r2SCAN on r2SCAN+rVV10 geometries predicts that a C atom (bonded to N and 3 C; one of 2 alike) of intact adsorbed SiH2(NHtBu)2 on hydroxylated (-111) surface of monoclinic ZrO2 with 4.5 bridging OH groups per nm² (surface concentration Γ = 0.75 nm⁻²) (remark: a bond of the surface opens) has a ground-state q_Bader(C) of 0.41 e, a Bader charge on C in the core-hole state, including the charge of the hole of -0.70 e, a screening electrons gained by the adsorbate with the core hole (Bader count, which overstates charge transfer) of 0.14 and a range of initial-state C 1s core-level shifts among like atoms (max − min) of 0.16 eV.

r2SCAN on r2SCAN+rVV10 geometries predicts that a C atom (in C9H17N2O3Zr; bonded to H, 2 C and Zr; C-C 1.38 to 1.42 Å, C-Zr 2.53 Å) of the adsorbed product of the step O-Zr(C5H5)(NMe2)2* + O3 → O-Zr(NMe2)2(C5H5O3)* (earlier: ZrCp(NMe2)3 binds at O-H and loses NMe2 as HNMe2) on SiO2(101) (α-cristobalite, single SiOH: 4.9 nm⁻²) (surface concentration Γ = 0.61 nm⁻²) (remark: the product may have lower forms; less sure, as electrons probably drifted into a level that the hole pulls down) has a Bader charge on C in the core-hole state, including the charge of the hole of -1.25 e and a screening electrons gained by the adsorbate with the core hole (Bader count, which overstates charge transfer) of 0.09.

r²SCAN predicts that C trapped at a vacancy of Rh in RhSi (space group Pnma) (C next to 4 Si and 1 Rh, host Si displaced off the lattice sites) has a net Bader charge of carbon of -2.52 e and a QTAIM atomic basin volume of C of 13.6 Å³.

r2SCAN on r2SCAN+rVV10 geometries predicts that a C atom (bonded to 3 H and Si; one of 2 alike) of intact adsorbed SiMe2Cl2 on clean Rh(111) (surface concentration Γ = 1.01 nm⁻²) (remark: at best metastable, as a reacted form is lower; the hole is probably overscreened in this small cell) has a Bader charge on C in the core-hole state, including the charge of the hole of -1.48 e and a screening electrons gained by the adsorbate with the core hole (Bader count, which overstates charge transfer) of 0.38.

r2SCAN on r2SCAN+rVV10 geometries predicts that a C atom (in C2F3O2; bonded to 2 O and C) of reacted CF3COOH (split into C2F3O2 (on Cu) and H (on O)) on Cu2O(111) (clean surface) (surface concentration Γ = 0.81 nm⁻²) (remark: another termination may be more stable; the surface is metastable, as it has a lower form; includes a rearrangement of the slab; other products may be lower; less sure, as electrons probably drifted into a level that the hole pulls down) has a Bader charge on C in the core-hole state, including the charge of the hole of 0.55 e and a screening electrons gained by the adsorbate with the core hole (Bader count, which overstates charge transfer) of 0.52.

r²SCAN predicts that C interstitial migration in TaN (space group P-62m, no. 189) (C substitutional on a N site by kick-out in the ground state, highest saddle of [001] migration, C coordinated by 1 N, host N atoms off their lattice sites) has a net Bader charge of carbon of -0.69 e and a QTAIM atomic basin volume of C of 8.1 Å³.

r2SCAN on r2SCAN+rVV10 geometries gives a C atom (bonded to O and 2 C; one of 2 alike) of intact adsorbed acetylacetone (enol) on bare α-Al2O3 (1-102) substrate (surface concentration Γ = 0.82 nm⁻²) (remark: at best metastable, as a reacted form is lower; less sure, as electrons probably drifted into a level that the hole pulls down) a Bader charge on C in the core-hole state, including the charge of the hole of -0.53 e and a screening electrons gained by the adsorbate with the core hole (Bader count, which overstates charge transfer) of 0.34.

r2SCAN on r2SCAN+rVV10 geometries gives a C atom (in C6H18N3Ti; bonded to 3 H and N; one of 6 alike) of the adsorbed product of the step Ti(NMe2)4 → Ti(NMe2)3* + NMe2* on clean Pt(111) (surface concentration Γ = 0.94 nm⁻²) (remark: the program warned about the relaxation's electronic state; the product may have lower forms) a ground-state q_Bader(C) of 0.29 e, a Bader charge on C in the core-hole state, including the charge of the hole of -0.79 e, a screening electrons gained by the adsorbate with the core hole (Bader count, which overstates charge transfer) of 0.61 and a range of initial-state C 1s core-level shifts among like atoms (max − min) of 0.56 eV.